Simulation summary

mBEEF gives Br7ClLi4Mn2 in #44 (intermediate pair configuration) a net spin moment of the cell of 20 μB and a largest spin moment on one atom of 4.565 μB.

HSE06 hybrid DFT predicts that the (010) surface of LaY5Sb6 in C2/m (19.6 Å film) has a density of states within about 0.2 eV of the Fermi level of 0.159 states/eV per atom.

SG4 predicts that AlInMg4Pt2 in #187 has a density of states within about 0.2 eV of the Fermi level of 0.335 states/eV per atom.

r2SCAN meta-GGA gives Pd6SnTe2(100) surface in #107 (thickness t = 4.0 Å) a surface energy of 1.0 J/m².

DFT-LDA predicts that a neutral Y-on-Ir antisite in MgYIr4 in F-43m (24-atom cell) has a density of states within about 0.4 eV of the Fermi level of 0.735 states/eV per atom.

r2SCAN meta-GGA predicts that a neutral Zn-on-Sc antisite (8-fold site) in Sc4Zn3Al in R-3m (32-atom cell) has a mean outward shift of the defect site's first shell of neighbours of -0.089 Å and a largest shift of a host atom of 0.141 Å.

DFT-LDA predicts that Ag2Al in P21/m has a density of states within about 0.2 eV of the Fermi level of 0.273 states/eV per atom.

DFT (PBEsol) gives AsNdO4(001) surface in #88 (thickness t = 8.6 Å) a largest spin moment on one atom of 2.902 μB.

HSE06 hybrid DFT predicts that Co-site Au (Au_Co) in delafossite CoO2Pt (substitution level 1/7) has a density of states within about 0.4 eV of the Fermi level of 0.083 states/eV per atom, a spin polarisation near the Fermi level of -1.41 %, a net spin moment of the cell of 2.035 μB and a largest spin moment on one atom of 0.912 μB.

DFT-LDA predicts that Co substituting for Cu in AgCu2PSe4 in I-42m (1 in 8) has a net spin moment of the cell of 2.074 μB and a largest spin moment on one atom of 1.687 μB.

PET-OMat-S (machine-learned potential) gives Ge2Ni7Si in #139 a volume of 12 Å³ per atom.

HSE06 hybrid DFT gives Ni2Se3(0001) surface in #167 (thickness t = 10.4 Å) a density of states within about 0.4 eV of the Fermi level of 0.487 states/eV per atom.

HSE06 hybrid DFT gives Bi substituting for Sb in Hf3Sb in P1 (1 in 8) a density of states within about 0.4 eV of the Fermi level of 0.467 states/eV per atom.

DFT (PBEsol) predicts that CrFeSi(110) surface in #216 (thickness t = 16.8 Å) has a surface energy of 3.0 J/m².

DFT (PBEsol) gives CuHgInTe3(010) surface in #8 (thickness t = 4.4 Å) an electron affinity of 3.7 eV.

DFT (PBEsol) predicts that CrGeO4(110) surface in #109 (thickness t = 6.6 Å) has a work function of 6.5 eV.

DFT (PBEsol) gives a (110) film of CaCuBi (about 9 Å thick, with Mg for the outermost Ca) a mean distance to the nearest neighbour of 2.719 Å, a height between the outermost atoms of 7.391 Å and a distance from a replaced site to the nearest atom of the rest of the film of 2.706 Å.

r2SCAN meta-GGA predicts that GdNiO3 in #167 has a spin polarisation near the Fermi level of 91.53 % and a largest spin moment on one atom of 6.759 μB.

HSE06 hybrid DFT predicts that SSeZn2 in #6 has a lattice constant a of 6.809 Å, a lattice constant b of 3.932 Å and a lattice constant c of 12.87 Å.

PBEsol+DMFT gives Cr2GaC MAX phase in P63/mmc a largest lasting moment of a d shell in the paramagnet of 0.373 μB and a largest instantaneous moment of a d shell of 1.951 μB.

r2SCAN+rVV10 predicts that the (110) surface of SrGaP in Pnma (7.7 Å film) has a work function of 3.1 eV.

r2SCAN meta-GGA gives K2Sb2STe2Se in P1 a formation energy of -0.7 eV per atom.

DFT (PBEsol) predicts that CrNiO4Zn in #74 has a density of states within about 0.4 eV of the Fermi level of 0.422 states/eV per atom, a spin polarisation near the Fermi level of 94.25 % and a largest spin moment on one atom of 2.176 μB.

DFT (PBEsol) predicts that the (001) surface of DyNiIn2 in Cmcm (3.7 Å film) has a surface energy of 1.3 J/m².